a Si dangling bond (backed by three C) with N in place of the Si near the interface of nitrided SiO2 on the polar faces of 4H-SiC, 0.7 Å into the 4H-SiC from interface 1, the Si face, (0001), of 4H-SiC against nitrided SiO2 by DFT-HSE06 (remark: one site in one model) => net spin moment (charge state -2) 0.00 μB, length of the N atom's shortest bond, to C (charge state -2) 1.527 Å, intrinsic atomic orbital (IAO) charge of the N atom (charge state -2) -0.60 e
V_O with 2 added F near the m-HfO2(001)/a-SiO2 interface, 2.0 Å into the amorphous SiO2 from interface 1 by DFT-HSE06 (remark: one site in one model) => net spin moment (charge state 0) 0.00 μB